According to optB88-vdW, benitoite (BaTiSi₃O₉) has an a-axis lattice constant of 6.675 angstrom and a cell length c of 9.847 angstrom. As measured, it has a = 6.641, c = 9.76 Å (benitoite).